Computed values

Q: What does optB88-vdW give for TlAu2Sb (P4/mmm)?
A: The lowest q = 0 optical phonon frequency ν_opt (minus sign if imaginary) is 22.11 1/cm.

Task: estimate the PET-MAD-S 1.6 (machine-learned potential) result for Rh8HfAg3 (P3m1, trigonal).
Answer: lowest q = 0 optical phonon frequency ν_opt (minus sign if imaginary) -50.91 1/cm

Task: estimate the PBEsol result for Sn3BaS4 (Cmmm, orthorhombic).
Answer: lowest q = 0 optical phonon frequency ν_opt (minus sign if imaginary) -129.3 1/cm

Task: estimate the PBEsol result for Co2RuMgC (P4/mmm, tetragonal).
Answer: lowest q = 0 optical phonon frequency ν_opt (minus sign if imaginary) 127.9 1/cm

Q: What does Stillinger-Weber (force field) give for Hg3Cd3Se5Te (P3m1, trigonal)?
A: The lowest q = 0 optical phonon frequency ν_opt (minus sign if imaginary) is 24.89 1/cm.

Task: estimate the rVV10 result for C22H18Cl2N2Pd (P-1, triclinic) (at 6 GPa).
Answer: lowest q = 0 optical phonon frequency ν_opt (minus sign if imaginary) 71.89 1/cm

Q: What does PET-OMat-S (machine-learned potential) give for Pd3MnZr4 (P4/mmm, tetragonal)?
A: The lowest q = 0 optical phonon frequency ν_opt (minus sign if imaginary) is 41.14 1/cm.

Task: estimate the PET-MAD-S 1.6 (machine-learned potential) result for ZnPbSSe (R-3m, rhombohedral).
Answer: lowest q = 0 optical phonon frequency ν_opt (minus sign if imaginary) -70.10 1/cm

Task: estimate the HSE06 result for ZrHfAsP (P-6m2, hexagonal).
Answer: lowest q = 0 optical phonon frequency ν_opt (minus sign if imaginary) 89.67 1/cm

Task: estimate the PBEsol result for CuCNTe (P63mc, hexagonal).
Answer: lowest q = 0 optical phonon frequency ν_opt (minus sign if imaginary) 25.72 1/cm, relative permittivity ε_r (electronic contribution, averaged over directions) 5.421, optical absorption threshold at 10 per micron 2.702 eV, reflectivity at 589 nm 21.55 %, n at 589 nm 2.705 and optical extinction coefficient at a wavelength of 589 nm 0.257

Task: estimate the PET-OMAD-S (machine-learned potential) result for AuNbN2 (R-3m).
Answer: lowest q = 0 optical phonon frequency ν_opt (minus sign if imaginary) 12.67 1/cm

Q: What does MACE-MPA-0 (machine-learned potential) give for PdUSb (P63/mmc, hexagonal)?
A: The lowest q = 0 optical phonon frequency ν_opt (minus sign if imaginary) is -33.54 1/cm.

Task: estimate the PBEsol result for Ga5SeS4 (Immm).
Answer: lowest q = 0 optical phonon frequency ν_opt (minus sign if imaginary) 62.94 1/cm

Task: estimate the SevenNet-0+D3(BJ) (machine-learned potential) result for Ga6Te2Se3S (P3m1).
Answer: lowest q = 0 optical phonon frequency ν_opt (minus sign if imaginary) 14.93 1/cm

Q: What does EAM (force field) give for Ti3Ni4 (I4/mmm) (remark: doubtful: it relaxed to a cell whose proportions differ from the given one's by over 8%)?
A: The lowest q = 0 optical phonon frequency ν_opt (minus sign if imaginary) is 101.7 1/cm.

Q: What does PBEsol give for Zn3S2Se (P63mc) (at 8 GPa)?
A: The lowest q = 0 optical phonon frequency ν_opt (minus sign if imaginary) is 33.92 1/cm, the relative permittivity ε_r (electronic contribution, averaged over directions) is 6.388 and the isotropically averaged refractive index n(λ → ∞) is 2.527.

Task: estimate the EAM (force field) result for CuMoTi6 (Pmmm, orthorhombic) (remark: doubtful: it relaxed to a cell whose proportions differ from the given one's by over 8%).
Answer: lowest q = 0 optical phonon frequency ν_opt (minus sign if imaginary) 61.69 1/cm

Task: estimate the HSE06 result for HgCu5 (P-62m).
Answer: lowest q = 0 optical phonon frequency ν_opt (minus sign if imaginary) 89.51 1/cm

Q: What does PET-OMat-S (machine-learned potential) give for Co2NpGe2 (I4/mmm, tetragonal)?
A: The lowest q = 0 optical phonon frequency ν_opt (minus sign if imaginary) is 104.7 1/cm.

Task: estimate the PET-OMat-S (machine-learned potential) result for CdPbSn2S4 (Cmmm, orthorhombic).
Answer: lowest q = 0 optical phonon frequency ν_opt (minus sign if imaginary) -64.88 1/cm

Task: estimate the PBEsol result for TaLaBa2O6 (Pmm2, orthorhombic).
Answer: lowest q = 0 optical phonon frequency ν_opt (minus sign if imaginary) 32.49 1/cm, relative permittivity ε_r (electronic contribution, averaged over directions) 4.215 and isotropically averaged refractive index n(λ → ∞) 2.053

Q: What does MACE-MPA-0+D3(BJ) (machine-learned potential) give for C3S8 (P-1, triclinic) (at 1 GPa)?
A: The lowest q = 0 optical phonon frequency ν_opt (minus sign if imaginary) is 40.83 1/cm.

Q: What does MACE-MPA-0 (machine-learned potential) give for ordered ScAs0.5Sb0.5 (P63/mmc, hexagonal)?
A: The lowest q = 0 optical phonon frequency ν_opt (minus sign if imaginary) is 75.10 1/cm.

Q: What does r²SCAN+D3(BJ) give for AsCl3 (R-3, rhombohedral)?
A: The lowest q = 0 optical phonon frequency ν_opt (minus sign if imaginary) is 38.68 1/cm.

Q: What does PET-OMAD-S (machine-learned potential) give for Sn2Ge3Se2Te3 (C2/m)?
A: The lowest q = 0 optical phonon frequency ν_opt (minus sign if imaginary) is -68.00 1/cm.

Q: What does PBEsol give for Cd2Zn3Te5 (I-4m2)?
A: The lowest q = 0 optical phonon frequency ν_opt (minus sign if imaginary) is 33.43 1/cm.

Task: estimate the PET-OMAD-S+D3(BJ) (machine-learned potential) result for BiCaK (P4/nmm, tetragonal).
Answer: lowest q = 0 optical phonon frequency ν_opt (minus sign if imaginary) 56.88 1/cm

Task: estimate the SevenNet-l3i5 (machine-learned potential) result for FeCo4Pt6Rh (Pmm2).
Answer: lowest q = 0 optical phonon frequency ν_opt (minus sign if imaginary) -45.22 1/cm

Q: What does MEAM (force field) give for Ni5FeCr6 (Immm, orthorhombic)?
A: The lowest q = 0 optical phonon frequency ν_opt (minus sign if imaginary) is 81.31 1/cm.

Task: estimate the PET-OMat-S (machine-learned potential) result for AgYLa2 (I4/mmm, tetragonal).
Answer: lowest q = 0 optical phonon frequency ν_opt (minus sign if imaginary) 53.36 1/cm

Task: estimate the MACE-MPA-0 (machine-learned potential) result for Cd2Pb2S3Se (Pmm2, orthorhombic).
Answer: lowest q = 0 optical phonon frequency ν_opt (minus sign if imaginary) 17.98 1/cm

Q: What does PBEsol give for AuPd2W (R-3m, rhombohedral)?
A: The lowest q = 0 optical phonon frequency ν_opt (minus sign if imaginary) is 51.59 1/cm.